Computed values

TiPt6Pd (space group P4/mmm, no. 123) | HSE06 | calculated band gap 0.00 eV
Zr8MgAl (space group P4/m) | TM | density of states N(E) averaged over approximately E_F ± 0.2 eV 1.031 states/eV per atom
CsMgI3 (cesium magnesium triiodide) (space group P63/mmc, no. 194) | HSE06+BSE | exciton binding energy (lowest direct state) 0.732 eV | n_BSE(589 nm) 2.086
Sc2InAlN4 (space group Pm), +1% biaxial strain in the (010) plane | r2SCAN | volume 13.7 Å3/atom
In4SbPBi2 (space group I-4), +3% biaxial strain in the (001) plane | MACE-MPA-0 (machine-learned potential) | E_strain 7.553 meV per atom | mean in-plane stress σ_∥ (positive = tensile) 1.150 GPa
ZnGeO3 (zinc metagermanate) (space group Amm2, no. 38) | r2SCAN | cell length a 3.012 Å | lattice constant b 5.580 Å | unit cell dimension c 8.490 Å | theoretical density 4.329 g/cm^3 | mean nearest-neighbour (NN) spacing 1.801 Å | min. Zn–1NN distance 2.013 Å
KNaMg2As2 (space group P4mm, no. 99) | PBEsol+D3 | ΔH_f -0.72 eV/atom
InGa2AlAs4 (space group Amm2) | HSE06 | calculated band gap 1.22 eV
ZrPt7 (space group Fm-3m) | HSE12+SOC | calculated band gap 0.00 eV
NaLi2Sb (space group R3m) | HSE06 | calculated lowest direct bandgap 1.116 eV
ordered VMo0.5W0.5 (space group Pmmm, no. 47) | LDA | density of states N(E) averaged over approximately E_F ± 0.4 eV 0.933 states/eV per atom
Al3As2Sb (space group Pmn21, no. 31) | PBEsol (remark: doubtful) | average electronic part of the relative permittivity 10.55 | mean κ_lat (T = 300 K) 27.08 W m⁻¹ K⁻¹ | κ_l,avg (300 K, no isotope scattering) 27.34 W m⁻¹ K⁻¹ | static refractive index n(0) averaged over directions 3.248
ordered Ta0.5Nb0.5Mn (space group P4/mmm, no. 123), lattice fixed to that of HfNbMn2 | PBEsol | density of states N(E) averaged over approximately E_F ± 0.2 eV 0.315 states/eV per atom
MgScSn2 (space group P4/mmm, no. 123) | MACE-MPA-0 (machine-learned potential) (remark: without LO-TO splitting) | highest Γ-point phonon frequency 220 cm-1
AgBiSBr2 (space group Cmcm) | HSE06 | calculated lowest direct bandgap 1.340 eV
Na2MgZrSe4 (space group P2/m), +0.5% biaxial strain in the (010) plane | PBEsol (remark: doubtful) | static dielectric constant 42.5